{"compound": "chalcopyrite-type zinc germanium diphosphide", "system": "zinc-site molybdenum (Mo(Zn)), 1 in 8", "method": "HSE06", "remark": "doubtful: it includes the strain energy of another functional's geometry", "substitution energy [eV]": 1.95}
{"compound": "triclinic MgZn₇S₇Te", "space_group": "P1", "system": "neutral zinc-site vacancy (V(Zn)) (site 3 of 7), 32-atom cell", "method": "HSE06", "calculated widest gap near the Fermi level [eV]": 1.542, "calculated gap between filled and empty levels [eV]": 1.542}
{"compound": "orthorhombic BiSbTe₃", "space_group": "Pmn2₁", "system": "sheet, 2 layers", "method": "rVV10", "electron effective mass [m_e]": 0.16}
{"compound": "trigonal intermetallic V₂W₇", "space_group": "P-3m1", "method": "r2SCAN", "lattice constant a [Å]": 4.417, "lattice constant c [Å]": 8.145, "density [g/cm³]": 16.76, "mean distance to the nearest neighbour [Å]": 2.703, "shortest distance between two atoms [Å]": 2.703}
{"compound": "Ir3Si", "space_group": "I4/mcm", "system": "Sc substituting for Ir (13-fold site), 1 in 24", "method": "r2SCAN+SOC", "remark": "doubtful: it includes the strain energy of another functional's geometry", "substitution energy [eV]": -1.39}
{"compound": "orthorhombic cadmium zinc selenide Cd₃Zn₅Se₈", "space_group": "Pmm2", "system": "neutral antisite zinc on the cadmium sublattice (Zn(Cd)) (site 2 of 3), 32-atom cell", "method": "SG4", "calculated widest gap near the Fermi level [eV]": 0.830, "calculated gap between filled and empty levels [eV]": 0.830}
{"compound": "rhombohedral barium nickel silicide BaNi₂Si", "space_group": "R-3m", "system": "(11-20)-oriented surface, 12.0 Å film", "method": "HSE06", "work function [eV]": 2.62}
{"compound": "tetragonal intermetallic Ta₆VFe", "space_group": "I4/mmm", "system": "(100)-oriented surface, 8.9 Å film", "method": "GAM", "density of states within about 0.2 eV of the Fermi level [states/eV per atom]": 1.112}
{"compound": "cubic AgTeF₆", "space_group": "Fm-3m", "system": "neutral fluorine-site vacancy (V(F)), 32-atom cell", "method": "r2SCAN", "mean outward shift of the defect site's first shell of neighbours [Å]": -0.352, "largest shift of a host atom [Å]": 0.450}
{"compound": "monoclinic intermetallic NbWAl₆", "space_group": "C2/m", "system": "neutral carbon interstitial (Cᵢ), 24-atom cell, from the pure elements", "method": "optB88-vdW", "remark": "doubtful: it includes the strain energy of another functional's geometry", "formation energy [eV]": 1.90}
{"compound": "monoclinic K₂CdSbH", "space_group": "P2₁/m", "system": "(100)-oriented surface, 7.1 Å film", "method": "PBEsol", "ionization potential [eV]": 2.05}
{"compound": "orthorhombic potassium lithium arsenide KLi₂As", "space_group": "Pmmn", "system": "lithium-site zinc (Zn(Li)), 1 in 32", "method": "r2SCAN", "lattice constant a [Å]": 4.441, "lattice constant b [Å]": 6.638, "lattice constant c [Å]": 6.349, "mean distance from the doped site to its 6 nearest neighbours [Å]": 2.652, "change in volume per atom [%]": 0.566}
{"compound": "triclinic Pb₇S₄Se₃", "space_group": "P1", "system": "neutral antisite selenium on the lead sublattice (Se(Pb)) (site 3 of 7), 28-atom cell", "method": "HSE06", "remark": "doubtful", "net spin moment of the cell [μB]": 0.000}
{"compound": "V4N3", "space_group": "I4/mmm", "system": "(100) surface, 4.0 Å film", "method": "r2SCAN", "surface energy [J/m2]": 1.34}
{"compound": "monoclinic intermetallic Sr₂Zn₂In₃Ga₃", "space_group": "C2", "method": "PET-OMat-S (machine-learned potential)", "volume [Å³/atom]": 24.5}
{"compound": "tetragonal rutile vanadium(IV) oxide", "method": "r2SCAN-L", "density of states within about 0.4 eV of the Fermi level [states/eV per atom]": 0.506, "spin polarisation near the Fermi level [%]": 96.93, "largest spin moment on one atom [μB]": 1.078}
{"compound": "orthorhombic intermetallic Ti₅W", "space_group": "Cmmm", "method": "WC", "volume [Å³/atom]": 16.5}
{"compound": "tetragonal intermetallic Y₃ZnGa₂", "space_group": "P4/mmm", "method": "SevenNet-l3i5 (machine-learned potential)", "remark": "without LO-TO splitting", "highest zone-center phonon [cm-1]": 144}
{"compound": "Hf2CSb", "space_group": "R-3m", "method": "r2SCAN", "lattice constant a [Å]": 3.436, "lattice constant c [Å]": 20.66}
{"compound": "rhombohedral intermetallic Pd₂NiAu", "space_group": "R-3m", "method": "MACE-MPA-0 (machine-learned potential)", "shear modulus (Hill average) [GPa]": 45.77, "Young's modulus (Hill average) [GPa]": 125.0, "elastic constant C11 [GPa]": 227.5, "elastic constant C12 [GPa]": 121.2, "elastic constant C13 [GPa]": 111.3, "elastic constant C33 [GPa]": 247.0}
{"compound": "intermetallic Ca₃Mg₃In₂Ga", "system": "(10-10) film, about 14 Å thick (on the ordered crystal's own axes)", "method": "HSE06", "remark": "doubtful", "density of states within about 0.2 eV of the Fermi level [states/eV per atom]": 0.438}
{"compound": "trigonal MgCd₂SeTe₂", "space_group": "P3m1", "system": "neutral hydrogen interstitial (Hᵢ), 36-atom cell, from the pure elements", "method": "MACE-MPA-0 (machine-learned potential)", "formation energy [eV]": 1.12}
{"compound": "RuCoGaGe", "space_group": "F-43m", "system": "(110) surface, 10.4 Å film", "method": "AM05", "work function [eV]": 4.58}
{"compound": "trigonal tantalum niobium carbide TaNb₉C₅", "space_group": "P3m1", "system": "carbon-site silicon (Si(C)) (site 5 of 5), 20% Si", "method": "optB88-vdW", "density of states within about 0.4 eV of the Fermi level [states/eV per atom]": 0.563}